First-principles data

According to PBE, KRuO4 (space group I41/a) has a formation energy of -1.17 eV per atom.
At the r²SCAN+U+rVV10 level, double perovskite cesium sodium iron chloride shows a density ρ of 3.42 g/cc and an energy above the lowest-energy combination of other phases of -12 meV/atom.